First-principles data

Calculations on a Sc-on-Al substitution in α-AlF3 (R-3c) with r²SCAN with HSE06 band edges (remark: less sure for a partly filled d or f shell; the host's gap may be too narrow) yield a (0/-1) charge transition level above the VBM of 10.18 eV and a (0/-1) charge transition level below the CBM of 0.34 eV.

With r²SCAN+rVV10 with HSE06 band edges + a hydrogenic model with r²SCAN's band mass, we obtain for Si in an interstitial position in BiSbTe3 (P2/m) (alloy with an ordered atomic arrangement) (remark: an unsure finite-size correction; a lower state may be missing; spin-orbit coupling matters here, and is left out; not converged with the cell's size; this method missed its lab check) a (+2/+1) charge transition level above the VBM of 0.60 eV, a (+2/+1) charge transition level below the CBM of 0.00 eV, a (+1/0) charge transition level above the VBM of 0.60 eV and a (+1/0) charge transition level below the CBM of 0.00 eV.

Calculations on a W vacancy defect in tungstenite (WS2) (P6_3/mmc) (net spin moment: 0 μB for charge 0, 1 μB for charge -1) with HISS (remark: this method missed its lab check) yield a (0/-1) charge transition level above the VBM of 0.23 eV and a (0/-1) charge transition level below the CBM of 1.42 eV.

With DFT-HSE06, we obtain for an adatom of Cl on free-standing monolayer GaTe (remark: such values missed their lab check) a (+1/0) charge transition level above the VBM of 0.63 eV, a (+1/0) charge transition level below the CBM of 1.54 eV, a vacuum-aligned ε(+1/0) of -5.10 eV, a (0/-1) charge transition level above the VBM of 1.16 eV, a (0/-1) charge transition level below the CBM of 1.01 eV and a vacuum-aligned ε(0/-1) of -4.57 eV.

With DFT-HSE06, we obtain for NH2 substituting for Te in freestanding monolayer 2H-MoTe2 (remark: such values missed their lab check) a (+1/0) charge transition level above the VBM of 0.77 eV, a (+1/0) charge transition level below the CBM of 0.80 eV and a vacuum-aligned ε(+1/0) of -4.45 eV.

Calculations on a defect pair of a C-on-O substitution and an As-on-Si substitution in alpha-quartz SiO2 (P3_221) (net spin moment: 1 μB for charge 0, 0 μB for charge -1) with DFT-r2SCAN (remark: it has rearranged away from the named sites; this method missed its lab check) yield a (0/-1) charge transition level above the VBM of 4.39 eV and a (0/-1) charge transition level below the CBM of 2.22 eV.

With DD-RSH-CAM, we obtain for Ga on Ge's site in rutile GeO2 (P42/mnm) (remark: a charge may not be stable; the host's gap may be too wide; this method missed its lab check) a (+1/0) charge transition level above the VBM of 1.23 eV and a (+1/0) charge transition level below the CBM of 3.97 eV.

Calculations on a B-on-S substitution in 1T-HfS2 with DD-RSH-CAM yield a (+3/+1) charge transition level above the VBM of 1.26 eV and a (+3/+1) charge transition level below the CBM of 0.80 eV.